Simulation summary

1. adsorbed CH3C(CH2)N on Si-terminated CoSi2(111): rev-vdW-DF2 (remark: this method missed its lab check) E_f [CH4(g)/NH3(g)/H2(g) reference] 2.15 eV
2. Si/Ti co-substituted HfO2 (monoclinic, P21/c) with cation fractions of 3.12% and 3.12%, respectively, cell and ions relaxed to zero stress, single Hf30SiTiO64 SQS cell: HSE06 (remark: not checked against measurements) calculated E_gap (counting any defect levels) 4.81 eV
3. a-SiO2 surface at a coverage of 4.1 Si-CH3 nm⁻², etch step (*O)3Si(CH3) + HF(g) + NH3(g) → (*O)2SiF(CH3) + *OH + NH3(g) (HF breaking the Si-O back bond, with NH3 as the proton's relay), scission of the 1.66 Å bond at the Si with starting bonds Si-O 1.61, 1.64, 1.66 Å and Si-C 1.84 Å, in-plane cell area 1.45 nm²: HSE06-D3(BJ)//r²SCAN+rVV10 (remark: not checked against measurements; may include the release of crowding strain; one patch of a glass that a learned potential made; one site of one small amorphous model) energy of reaction for infinitely separated reactants and products -1.56 eV, ΔE_rxn from isolated reactants to adsorbed products (before desorption) -2.33 eV
4. C2H6_ad → 2 CH3_ad on Ir(211): RPBE//rev-vdW-DF2 (remark: the reactant is unbound in this method, so this means little) reaction barrier measured from the adsorbed reactant 1.62 eV
5. reactant complex of the gas-phase reaction Ru(C2H5)Cp(CO) + C6H5OH → RuH(OC6H5)(C2H5)Cp(CO), singlet; second reactant: a molecular model of a phenolic hydroxyl; surface modeled: an oxidised carbon mask, or a resist: r²SCAN-D4//ωB97X-D3(BJ) (remark: not checked against measurements) ΔH(298 K) relative to separated reactants -33.5 kJ mol⁻¹
6. amorphous 1:1:4 indium-gallium-zinc oxide, In atom (bonded to 5 O; 2.83 Å from the defect) at interstitial H (charge +1; as a hydroxyl; nearest metals Ga at 2.5 Å, Zn at 2.5 Å, Zn at 2.6 Å, Zn at 2.7 Å and In at 2.8 Å): HSE06 on r²SCAN geometries (remark: such values missed their lab check, which had only other elements; a learned potential made the glass) ¹¹⁵In nuclear quadrupole coupling constant (C_Q) 202 MHz
7. amorphous HfO2 on amorphous SiO2, O atom (bonded to 2 Si at 1.57 Å with an angle of 174°; 6.0 Å into the amorphous SiO2 from the interface) in a stack: PBEsol ΔSCF on HSE06 geometries (remark: atoms' shifts narrowly missed their lab check; one small model of the interface; includes this model's interface dipole) O 1s binding energy shift relative to the average inside the amorphous HfO2 1.57 eV, O 1s binding-energy shift in the initial-state approximation, referenced to the mean line inside the amorphous HfO2 layer -0.27 eV, final-state screening component of the O 1s XPS shift from the mean line in the bulk-like region of the amorphous HfO2 1.84 eV
8. Ru(0001)-(2×2) with 0.25 ML of O in hcp sites, surface Ru atom (bonded to O and 9 Ru, and to N of the adsorbate; 1.0 Å below the adsorbate-free surface's top heavy atom; one of 2 alike) beside the adsorbed product of the step Hf(NMe2)4 → Hf(NMe2)3* + NMe2*, adsorption density 0.99 nm⁻²: r²SCAN+rVV10 (remark: the product may have lower forms) bond length d(Ru-O) 2.10 Å, d_min(Ru–Ru) 2.53 Å, length of the longest ruthenium–ruthenium bond 2.85 Å, r(Ru_surf–N_ads) 2.11 Å
9. otherwise H-terminated Ge(001)-(2×1), reaction Si3H8(g) → SiH(SiH3)2* + H* (dissociative adsorption) at the two atoms of one dimer (bare Ge and bare Ge), lateral cell area of 2.56 nm²: RPBE//r²SCAN+rVV10 (remark: r2SCAN+rVV10 missed its lab check on barriers) E_a (relative to the adsorbed state) 0.26 eV, energy of the transition state above the separated reactants 0.66 eV, reverse barrier 1.52 eV, energetic span δE, max(E_j − E_i) with state j after state i 0.66 eV
10. splitting of surface-bound NH into hydrogen and nitrogen adatoms on the (111) face of rhodium already carrying 6.0 NH per square nanometer, lateral cell area: 1.01 nm²: r²SCAN+rVV10//rev-vdW-DF2 (remark: not checked against measurements; the layer rearranges into a higher form than its reference, and a lower one may exist; the slab's lower magnetic state isn't used) reaction energy with each species adsorbed separately 0.02 eV
11. diamond cubic Si, substitutional gallium dopant adjacent to a substitutional carbon dopant, charge -1, atom: C with 3 Si at 1.97 Å and 1 Ga at 2.15 Å, part of the defect: HSE06 ΔSCF on r²SCAN geometries (remark: such values missed their lab check; one k-point can split like atoms by about 0.3 eV) C 1s core-level shift with respect to C_Si in the 0 charge state -0.85 eV
12. Mo (Im-3m), W on Mo's site next to a vacancy of Mo, in the lowest form on its migration path: RPBE (remark: a rival form or path lies close; the same calculation in PBEsol missed its lab check) lowest principal elastic dipole moment (positive sign: defect expands the lattice) -8.2 eV, intermediate eigenvalue of the elastic dipole tensor (positive for lattice expansion) -8.2 eV, maximum eigenvalue of the elastic dipole tensor P_ij (positive = expansive) -8.1 eV